Calculations on CaZrRh (space group P4/nmm) with DFT (r2SCAN) yield a magnitude of C_Q(Zr) of 23.2 MHz, a highest NQR transition frequency for Zr of 6.97 MHz, a rhodium electric field gradient (V_zz) of -4.30 ×10²¹ V/m² and a η of the EFG at Rh of 0.00. With r²SCAN+rVV10 shifted to the HSE06 gap, we obtain for C₅H₅ON₃ (space group P1̄) a refractive index at 589 nm at 51° to the c axis of 1.49, a refractive index at 589 nm for light polarized at 19° to b of 1.91 and a refractive index at 589 nm at 41° to the c axis of 1.98. With DFT (r2SCAN), we obtain for RaSi2O2N2 (space group Pbcn) an electron occupation of the 3p subshell per silicon atom of 1.1, a barycentre of the filled part of the Si 3p band referenced to the valence band edge E_v of -4.45 eV, an electron occupation of the 2p subshell per oxygen atom of 5.3, a barycentre of the filled part of the O 2p band referenced to the valence band edge E_v of -2.33 eV, an electron occupation of the 2p subshell per nitrogen atom of 4.6 and a barycentre of the filled part of the N 2p band referenced to the valence band edge E_v of -3.41 eV. Calculations on Li₃GdSb₂ (space group P3̄m1) with DFT (r2SCAN) yield a maximum spin moment within an atomic sphere of 7.07 Bohr magnetons.